First-principles data

r2SCAN+rVV10 predicts that the band of the skeletal bend at Al bonded to three F and three O (mixed with the symmetric Al-F stretch of F bonded to two Al; motion of the slab's own bonds; one mode per cell) on fluorinated α-Al2O3(0001), with 15.3 bridging F per nm² (cell covering 1.4 square nanometres) (remark: such values missed their lab check in r2SCAN+rVV10; less sure, as it couples to atoms that were held) has an ω_harm of 744 cm⁻¹.